Calculated properties

1. diamond (C), beryllium on a lattice site complexed with magnesium on a lattice site, charge +1, spin 1/2, about Cs symmetry: DFT-HSE06 net spin on all the Be atoms 0.00 electrons, net spin on all the C atoms 0.94 electrons, net spin on all the Mg atoms 0.05 electrons
2. 4H-SiC, beryllium at the silicon position complexed with phosphorus at the silicon position, 4H polytype, charge 0, spin 1/2, on the hexagonal site of Si and the quasi-cubic site of Si, about C1 symmetry: DFT-HSE06 net spin on all the Be atoms 0.06 electrons, net spin on all the C atoms 0.90 electrons, net spin on all the P atoms 0.00 electrons, net spin on all the Si atoms 0.04 electrons